Formula & Space group & Case & Theory & Remark & Result \\
\hline
Cl dopant at the O site of amorphous Ga-Zn-O with cation ratio Ga:Zn = 2:1 & - & - & DD-PBE0 & a learned potential made the glass; not checked against measurements & standard deviation over sites of the Fermi level, counted upwards from the conduction band minimum, at which the ion takes two electrons and parts into a neutral O vacancy and a distant ion (charge +1) 0.37 eV \\
the reaction Mo(C6H6)2* → Mo(C6H6)* + C6H6* on Mo(321) precovered with 10.8 O per nm² & - & 1.67 nm² cell & harmonic transition-state theory on rev-vdW-DF2 & this method missed its lab check on clean surfaces' barriers; the barrier may be far too high, as the top wasn't joined to the reactant; no saddle, as the path falls straight to the products; may be too fast, as any rise to the separated fragments isn't counted & log10 of the reaction probability per collision from the gas (300 °C, if the layer doesn't block it) -11.6 \\
BP & No. 216 & helium interstitial at a coherent twin boundary (CTB) lying on (111), rotational twin, defect charge q = 0 & r2SCAN (VASP) & - & Bader charge of He (on the lowest site in the fault) -0.1 e; shortest He-B distance (on the lowest site in the fault) 2.124 Å; Bader charge of He (far from the fault) -0.1 e; shortest He-B distance (far from the fault) 2.006 Å; relaxation volume (far from the fault) 4.9 Å³ \\
wurtzite AlN & No. 186 & Hf_Al–O_N pair, charge -1, spin 1/2, about Cs symmetry, nucleus: N with 4 Al at 1.88 to 1.92 Å, 3.53 Å from the atom with the most spin, mean of 2 alike & PBEsol on HSE06 geometries & - & isotropic ¹⁴N hyperfine coupling a 13.6 MHz; axial ¹⁴N hyperfine coupling b (A∥ = a + 2b) 0.96 MHz; quadrupole coupling eQVzz/h of ¹⁴N 0.21 MHz; net spin on the atom (in its Voronoi cell) 0.033 electrons \\
InP (110) surface, bare before adsorption, with 8.2 × 10¹⁴ O atoms/cm² adsorbed & - & lateral cell area of 1.47 nm² & r2SCAN+rVV10 & a rebuilt layer, which a real surface needn't reach & mean Bader charge before the modification (surface In bonded to 1 O of the added atoms) 0.89 e; mean Bader charge after the modification (surface In bonded to 1 O of the added atoms) 1.09 e; mean length of the intact back bonds to P before the modification (surface In bonded to 1 O of the added atoms) 2.535 Å; mean length of the intact back bonds to P after the modification (surface In bonded to 1 O of the added atoms) 2.551 Å \\
Al7BN8 & No. 8 & Sc_Al, at the 4b lattice site of an ordered alloy, with 4 nitrogen neighbours averaging 1.90 Å from the site, atoms exchanged with the pure elemental phases & HSE06 & a hybrid suits this metal reservoir poorly; not checked against measurements & formation energy with Fermi level in mid gap 0.01 eV; most stable charge with Fermi level in mid gap 0.00 e; formation energy with Fermi level at valence band top (charge +2) -1.36 eV; formation energy with Fermi level at valence band top (charge 0) 0.01 eV; formation energy with Fermi level at valence band top (charge -1) 4.45 eV; formation energy with Fermi level at valence band top (charge -2) 9.15 eV \\
pristine (111) facet of Al & - & ordered monolayer of the carboxylic acid C13H26O2 (R-COOH → RCOO* + ½ H2, R = dodecyl) & optB88-vdW on rev-vdW-DF2 geometries & this kind of calculation missed its lab check & packing density with the lowest energy per molecule (out of 3.63, 4.15 and 4.84) 4.15 molecules/nm² \\
Ga2O3 in the amorphous state & - & O atom (bonded to 3 Ga; 3.61 Å from the defect) at interstitial H (charge +1; as a hydroxyl; nearest metals Ga at 2.4 Å, Ga at 2.7 Å, Ga at 3.1 Å, Ga at 3.3 Å and Ga at 3.3 Å) & r2SCAN & not checked against measurements; a learned potential made the glass; without the cell's charged background, about 0.2 eV higher per unit of positive charge; with the core hole its sign may differ & initial-state O 1s binding-energy shift (relative to its element's mean in the defect-free film) 0.59 eV; initial-state O 1s binding-energy shift (relative to the same atom without the defect) 0.20 eV \\
clean zb ZnS(110) slab & - & etch step *ZnCl + HCl(g) → *ZnCl-Cl + H (on 1 S) (HCl splitting its H-Cl bond; once the site has reacted with 1 HCl), lateral cell area of 1.22 nm² & r2SCAN+rVV10 & the saddle covers only a later part of the step & Zn-Cl distance at the transition state (a bond that the reaction forms) 2.35 Å; Cl-H distance at the transition state (a bond that the reaction breaks) 1.58 Å; lower bound on the transition state's imaginary frequency 149 cm-1 \\
amorphous SiO2 between TiN(001) electrodes with 1.7 more O per nm² & - & Ti atom (bonded to 4 N at 1.94 to 2.14 Å and 1 O at 2.23 Å; 2.8 Å from the defect's centre; in the electrode's outer plane) at Al on N's site (2.0 Å into the amorphous SiO2 from the electrode's outer plane) in a stack & LAK ΔSCF on r2SCAN geometries & atoms' shifts narrowly missed their lab check; one small model of the interface; atoms move off their sites & core-level Ti 2p3/2 binding energy (from the Fermi level, calibrated to one measured line) 454.99 eV; core-level Ti 2p binding-energy shift (relative to the mean line inside the electrode without the defect) 0.02 eV \\
Ni(CH3N(CH3)CH2C(CH3)O)(dmap) adsorbed on Al/Ni-terminated NiAl(110) precovered with 4.9 Al(CH3) per nm² & - & 1.64 nm² cell, dmap: 1-dimethylamino-2-propoxide & rev-vdW-DF2 & close to its periodic image, so may depend on the cell's size & longest Ni-O bond length within the adsorbate 1.91 Å; longest C-O bond length within the adsorbate 1.48 Å; Ni-N bond length within the adsorbate 2.11 Å; longest C-N bond length within the adsorbate 1.48 Å \\
thermal ALD of Cu on Cu(111) from [Cu(iPr-amd)]2, then (CH3)3CNH2 & - & doses: 10 Pa for 2 s then 100 Pa for 10 s, with 5 s purges, iPr-amd: N,N'-diisopropylacetamidinate & a mean-field microkinetic model on r2SCAN+rVV10//rev-vdW-DF2 (worse than guessing on published processes) & this model missed its lab check; the precursor already loosens a ligand as it lands; the model has no sink for the precursor's carbon, so any that stays limits growth; unlimited, CVD-like growth from an endless supply of gas, with solid C favoured & net Cu growth per cycle (300 °C) 110000 atoms/nm²; net Cu growth per cycle (400 °C) 200000 atoms/nm² \\
BN & No. 216 & C_B–H_i pair, charge -1, spin 1/2, about Cs symmetry, nucleus: B with 4 N at 1.53 to 1.57 Å, 2.21 Å from the atom with the most spin, mean of 2 alike & HSE06 & this charge is never the stable one & quadrupole coupling eQVzz/h of ¹¹B -0.23 MHz; field-gradient asymmetry η 0.33; net spin on the atom (in its Voronoi cell) 0.012 electrons; net s spin on the atom (in its PAW sphere) 0.001 electrons; net p spin on the atom (in its PAW sphere) 0.001 electrons \\
wurtzite GaN & - & P_N–Be_i pair, charge +2, Cs symmetry, local vibrational mode: the 6th highest of 6, in a phonon gap & r2SCAN & its lab check passed, but had no case like this & harmonic wavenumber 432 cm-1; harmonic wavenumber (¹⁵N in place of ¹⁴N at an N 1.70 Å from the defect's Be) 426 cm-1 \\
NbN & P-6m2 & Ir migration by the vacancy mechanism, on N's site, paired with a vacancy of N & r2SCAN & not checked against measurements; activation energies built on it missed their lab check & migration barrier (within the (001) plane) 3.58 eV; upper bound on the migration barrier (in all three dimensions) 4.30 eV; top of the highest hop in which the guest moves (above the lowest guest-vacancy pair) 3.58 eV \\
layered hexagonal phase of ZnS with a magnesium cation fraction of 41.7%, constrained to stay flat & - & zero stress, one Zn28Mg20S48 special quasirandom structure (SQS) & LDA & not checked against measurements & energy relative to the wurtzite phase 218.9 meV per formula unit \\